DFT results

Q: What does r²SCAN on r²SCAN+rVV10 geometries give for a surface Ge atom (bonded to 3 Ge, and to Cl of the adsorbate; 0.5 Å below the adsorbate-free surface's top heavy atom) beside reacted Si2Cl6 (split into Cl5Si2 (on Ge) and Cl (on Ge)) on bare Ge(100), with buckled dimers (p(2×2)) (coverage 0.78 per nm²) (remark: other products may be lower)?
A: The Ge Bader charge (ground state) is 0.45 e and the net Bader charge of the core-ionized germanium atom, core-hole charge included is 0.19 e.